Simulation summary

NaLi₅Cl₆ in C2/m, No. 12 / DFT (r2SCAN) / Li–Cl nearest-neighbor distance 2.49 Å / Na–Cl nearest-neighbor distance 2.69 Å
NASICON-type Na₄Zr₂Ge₃O₁₂ / hybrid DFT (HSE06) / calculated lowest direct bandgap 5.59 eV / calculated band gap including spin-orbit coupling 5.59 eV
Y2TeSe in R3m / r²SCAN+rVV10 / imaginary part of the interband dielectric function at 0.5 eV 50 / imaginary part of the interband dielectric function at 0.75 eV 50 / imaginary part of the interband dielectric function at 1 eV 32 / imaginary part of the interband dielectric function at 1.25 eV 21 / imaginary part of the interband dielectric function at 1.5 eV 19 / imaginary part of the interband dielectric function at 2 eV 7.7
Hf2Ni2Cu2InAl in P-4m2 / DFT (r2SCAN) / modulus of rigidity (G) 62.9 GPa / Young's modulus 166 GPa / Poisson ratio 0.32 / ρ_calc 10.4 g/cm3 / bulk modulus under hydrostatic loading 155 GPa / universal anisotropy 0.78
Mg₃Pt₄Al in P4/mmm, No. 123 / DFT (r2SCAN) / compression modulus 148 GPa
Tl₂MnTe₂ in Ibam, No. 72 / hybrid DFT (HSE06) / calculated energy band gap 1.65 eV
BaCu₂P₄ in Fddd, No. 70 / DFT (r2SCAN) / Pugh's ratio B/G 1.77 / P-wave velocity VP 5.38 km/s / speed of sound (transverse waves) 3.05 km/s / Debye-averaged speed of sound 3.40 km/s / θD 380 K / κph,min 0.91 W m⁻¹ K⁻¹
CoPtIrO₆ in P3̄1c, No. 163 / r²SCAN+U / Co 3d PDOS per atom integrated over occupied states 7.1 / EF-referenced center of mass of the occupied Co 3d partial DOS -3.14 eV / Pt 5d PDOS per atom integrated over occupied states 7.5 / EF-referenced center of mass of the occupied Pt 5d partial DOS -4.24 eV / Ir 5d PDOS per atom integrated over occupied states 6.2 / EF-referenced center of mass of the occupied Ir 5d partial DOS -4.79 eV
Cs2Zn3Se4 in Ibam / r²SCAN+rVV10 / volume per atom 28.1 Å^3/atom
Ca₂Cu₃ in Immm, No. 71 / DFT (r2SCAN) / R(450 nm) 49 % / R(550 nm) 57 % / R(633 nm) 66 % / R(650 nm) 67 %
Ba₄Rh₂AuZn in P6̄m2, No. 187 / r²SCAN+rVV10 / compression modulus 23 GPa
BaRh₂Si₉ in C2/c, No. 15 / DFT (r2SCAN) / Bader volume averaged over Ba sites 24.4 Å^3 / Bader volume averaged over Rh sites 19.1 Å^3 / Bader volume averaged over Si sites 16.2 Å^3
Ba₂CuSb₂ in C2/m, No. 12 / r²SCAN+rVV10 / elastic constant C46 3.9 GPa
Nb5GaAs2 in I4/mcm / DFT (r2SCAN) / ħω_p 3.21 eV / rms band velocity at the Fermi level 3.77 ×10⁵ m/s / electrical resistivity times electron MFP 19.6 ×10⁻¹⁶ Ω m² / plasma frequency along the direction where it is lowest 2.96 eV / highest plasma frequency ωp in any direction 3.65 eV / figure of merit ρλ along the optimal transport axis 15.7 ×10⁻¹⁶ Ω m²
YSc₄Ga₅ in P4/mmm, No. 123 / DFT (r2SCAN) / ħω_p 3.52 eV / rms band velocity at the Fermi level 4.79 ×10⁵ m/s / electrical resistivity times electron MFP 22.0 ×10⁻¹⁶ Ω m² / plasma frequency along the direction where it is lowest 2.82 eV / highest plasma frequency ωp in any direction 3.83 eV / figure of merit ρλ along the optimal transport axis 18.4 ×10⁻¹⁶ Ω m²
Y₂AgSn in Amm2, No. 38 / DFT (r2SCAN) / Sn 5p PDOS per atom integrated over occupied states 3.4 / EF-referenced center of mass of the occupied Sn 5p partial DOS -2.11 eV
KCe(SO4)2 in P-1 / r²SCAN+U / calculated lowest direct bandgap 2.03 eV
C₁₈H₁₅Cl₃O₂ in P1̄, No. 2 / r²SCAN+rVV10 / conduction-band effective mass 5.20 m_e
Rb₃YNp₂Te₆ in C2/m, No. 12 / r²SCAN+rVV10 / effective electron mass in the b direction 0.47 m_e / me*[100] 0.56 m_e / me* (⊥ ab) 0.78 m_e
Rb₂WCl₆ in C2/m, No. 12 / r²SCAN+U+rVV10 / elastic constant C11 32.6 GPa / elastic constant C12 13.7 GPa / elastic constant C13 10.5 GPa / elastic constant C22 34.2 GPa / elastic constant C23 9.0 GPa / elastic constant C33 36.5 GPa
SrLa₂Se₄ in Cmcm, No. 63 / r²SCAN+rVV10 / volume per atom 31.2 Å^3/atom
Ca₂RhGa₆ in C2/m, No. 12 / DFT (r2SCAN) / bandwidth of hyperbolic dispersion 0.00 eV / average interband ε₂ between 800 and 2500 nm 43
La₆Bi₂As₃Te in C2/m, No. 12 / r²SCAN+rVV10 / EF-referenced center of mass of the occupied Bi 6p partial DOS -1.89 eV / As 4s PDOS per atom integrated over occupied states 1.5 / EF-referenced center of mass of the occupied As 4s partial DOS -10.37 eV / As 4p PDOS per atom integrated over occupied states 3.8 / EF-referenced center of mass of the occupied As 4p partial DOS -2.44 eV / Te 5s PDOS per atom integrated over occupied states 1.6
Mg₈Pd₂Zn in C2/m, No. 12 / DFT (r2SCAN) / ħω_p 5.84 eV / rms band velocity at the Fermi level 9.11 ×10⁵ m/s / electrical resistivity times electron MFP 13.6 ×10⁻¹⁶ Ω m² / plasma frequency along the direction where it is lowest 4.87 eV / highest plasma frequency ωp in any direction 6.33 eV / figure of merit ρλ along the optimal transport axis 12.0 ×10⁻¹⁶ Ω m²